According to r²SCAN+rVV10, the reaction SnCl2(g) + H* → SnHCl2* (insertion in a surface bond) at a surface Si atom on H-covered Si(001)-2×1 (2.36 nm² cell) has a saddle-point distance R(Sn···Si) of the bond formed in the reaction of 2.64 Å, a saddle-point distance R(Sn···H) of the bond formed in the reaction of 1.89 Å, a saddle-point distance R(Si···H) of the bond broken in the reaction of 2.03 Å and a lower limit for the imaginary reaction-coordinate frequency of the activated complex of 315 cm^-1.